First-principles data

* Sn8Si4TeSe5S10 (space group P1), (100) surface: r²SCAN+rVV10 surface energy 0.3 J/m²
* AlRuSc2(331) surface (space group Fm-3m): DFT (r2SCAN) surface energy 1.6 J/m²